Calculated properties

LDA gives ordered Sc0.75Al0.25N (space group Cmmm, orthorhombic) (-1% axial strain in the [001] direction) an elastic strain energy of 1.447 meV per atom and an applied uniaxial stress (σ > 0 for tension) of -4.350 GPa.
SevenNet-l3i5+D3(BJ) (machine-learned potential) gives PbZn3Se2Te2 (space group Cm) (+2.4% biaxial strain in the (010) plane, other dimensions held) an elastic strain energy of 7.781 meV per atom and an average in-plane stress (σxx + σyy)/2 (tensile > 0) of 1.764 GPa.
SevenNet-0 (machine-learned potential) predicts that TiIr3O8 (space group P2/m, monoclinic) (+2% axial strain in the [001] direction) has an elastic strain energy of 1.038 meV per atom and an applied uniaxial stress (σ > 0 for tension) of 1.521 GPa.
rigid-ion Morse (force field) predicts that Ni4TiSiO8 (space group F-43m, cubic) (-0.8% axial strain in the [001] direction) has an elastic strain energy of 0.368 meV per atom and an applied uniaxial stress (σ > 0 for tension) of -1.470 GPa.
PET-OMAD-S+D3(BJ) (machine-learned potential) predicts that Cu2GaAlS4 (space group I-4) (+1.5% biaxial strain in the (001) plane) has an elastic strain energy of 2.186 meV per atom and an average in-plane stress (σxx + σyy)/2 (tensile > 0) of 1.325 GPa.
PET-OMat-S (machine-learned potential) gives TaNbV2N4 (space group Pm, monoclinic) (+1.5% axial strain in the [100] direction) an elastic strain energy of 3.394 meV per atom and an applied uniaxial stress (σ > 0 for tension) of 7.407 GPa.
PBEsol predicts that dicesium trisulfide (space group Cmc21, orthorhombic) ((010) biaxial strain, ε = -1%) has an elastic strain energy of 0.565 meV per atom and an average in-plane stress (σxx + σyy)/2 (tensile > 0) of -0.175 GPa.
rigid-ion Morse (force field) predicts that wurtzite magnesium oxide ((10-10) biaxial strain, ε = +2%) has an elastic strain energy of 3.221 meV per atom and an average in-plane stress (σxx + σyy)/2 (tensile > 0) of 2.192 GPa.
PET-OMat-S (machine-learned potential) gives TiTaCo2Al8 (space group Imm2, orthorhombic) ((001) biaxial strain, ε = +3%) an elastic strain energy of 17.67 meV per atom and an average in-plane stress (σxx + σyy)/2 (tensile > 0) of 6.065 GPa.
PET-OMat-S (machine-learned potential) gives Hf2Zr2TiN5 (space group Immm, orthorhombic) ((010) in-plane biaxial strain of -3%, no out-of-plane cell relaxation) an elastic strain energy of 44.17 meV per atom and an average in-plane stress (σxx + σyy)/2 (tensile > 0) of -22.58 GPa.
LDA predicts that Cd3TeS2 (space group Cmc21, orthorhombic) (+2.4% axial strain in the [100] direction) has an elastic strain energy of 2.274 meV per atom and an applied uniaxial stress (σ > 0 for tension) of 1.122 GPa.
GFN1-xTB (tight binding) gives gamma-silver iodide ((001) in-plane biaxial strain of +3%, no out-of-plane cell relaxation) an elastic strain energy of 16.53 meV per atom and an average in-plane stress (σxx + σyy)/2 (tensile > 0) of 2.291 GPa.